Computed values

With r²SCAN, we obtain for Gd3CuAl3Ge2 (P-62m, No. 189) a zz component of the Ge electric-field-gradient tensor in its principal axis system of -11.2 ×10²¹ V/m², a ηQ(Ge) of 0.01, a Ge quadrupolar coupling constant CQ (absolute value) of 52.9 MHz and a highest ν_NQR(Ge) of 8.81 MHz. With r2SCAN+U, we obtain for low-temperature tetragonal La2NiO4 a compression modulus of 137 GPa. With r²SCAN, we obtain for MnGe (P6_3/mmc, No. 194) (remark: metallic, and in good metals electrons carry most of the heat) a K/G of 2.22, a longitudinal sound velocity of 4.79 km/s, a vt of 2.54 km/s, an average acoustic velocity of 2.84 km/s, a ΘD of 334 K and a κ_min of 0.86 W m⁻¹ K⁻¹. With r2SCAN+rVV10, we obtain for CsSrP (P4/nmm, No. 129) an elastic modulus c11 of 41.4 GPa, an elastic modulus c12 of 7.8 GPa, an elastic modulus c13 of 15.0 GPa, an elastic modulus c33 of 37.6 GPa, an elastic modulus c44 of 4.5 GPa and an elastic modulus c66 of 18.0 GPa. With r²SCAN, we obtain for KTbO2 (R-3m, No. 166) (remark: 4f levels left out) an E_hull of 0.0 meV per atom and a D_calc of 5.88 g/cm3. In experiments on it, the density is 5.79 g/cm³ (α-NaFeO2 type, powder, directly measured, not X-ray density). With r²SCAN, we obtain for BaTi2F11 (Ima2, No. 46) a magnetic moment of 0.07 μ_B/atom. With r2SCAN+rVV10, we obtain for Na2AlBr5 (Cmcm, No. 63) a b-axis hole mass mh,b of 3.3 m0, an a-axis hole effective mass of 6.8 m0 and a hole effective mass along the c axis of 17 m0. Calculations on Cs3BO3 (Pbam, No. 55) with r²SCAN yield a splitting of the top two valence bands of 0.00 eV.